crystal  system  functional  spin density integrated over the atom's Voronoi cell [electrons]
diamond cubic Si  H_{i}–Pd_{Si} center, charge 0, spin 1/2, about C1 symmetry, nucleus: Si with 4 Si at 2.34 to 2.36 Å, 5.97 Å from the atom with the most spin  r2SCAN on HSE06 geometries  0.035